Simulation summary

| Crystal | Space group | System | Theory | Remark | Substitutional energy [eV] |
|---|---|---|---|---|---|
| Cu2SnTe3 | Cm | Mg substituting for Cu, 1 in 10 | PET-OMAD-S (machine-learned potential) | - | -1.1 |
| h-TiAl$_2$ | - | tin-on-aluminum substitution (SnAl) (site 1 of 3), sublattice concentration 1/24 | rMS-RPBEl | doubtful: it includes the strain energy of another functional's geometry | 0.6 |
| rock-salt ScN | Fm-3m | Lu substituting for Sc, 1 in 16 | DFT (r2SCAN) | - | 0.4 |
| Ba$_2$WO$_5$ | No. 62 | lead-on-tungsten substitution (PbW), sublattice concentration 1/4 | hybrid DFT (HSE06) | doubtful: it includes the strain energy of another functional's geometry | 8.9 |
| cubic zirconium pyrovanadate | No. 205 | rhenium-on-zirconium substitution (Re$_{\mathrm{Zr}}$), sublattice concentration 1/4 | SCAN+rVV10 | doubtful: it includes the strain energy of another functional's geometry | 7.6 |
| CaLa2Se4 | P2/m | Na substituting for Ca, 1 in 4 | r2SCAN+rVV10 | - | 3.1 |
| H$_2$MnOCl$_2$ | No. 62 | nitrogen-on-oxygen substitution (NO), sublattice concentration 1/8 | r2SCAN+rVV10 | - | 3.5 |
| Ga$_5$As$_4$Sb | No. 82 | lead-on-gallium substitution (PbGa) (next to 4 As), sublattice concentration 1/20 | DFT (r2SCAN) | doubtful | 1.7 |
| α-arsenic(III) telluride | No. 12 | zirconium-on-tellurium substitution (ZrTe) (site 1 of 3), sublattice concentration 1/18 | PET-OMat-S (machine-learned potential) | doubtful: it includes the strain energy of another functional's geometry | 0.2 |
| 1T-tantalum disulphide | - | platinum-on-tantalum substitution (PtTa), sublattice concentration 1/9 | rVV10 | - | 2.7 |
| Cs2MgCdP2 | P-4m2 | In substituting for Cd, 1 in 8 | DFT (r2SCAN) | - | 0.7 |
| Sc$_4$Rh$_2$PtGa | No. 166 | tin-on-gallium substitution (SnGa), sublattice concentration 1/4 | r2SCAN+SOC | doubtful: it includes the strain energy of another functional's geometry | 0.4 |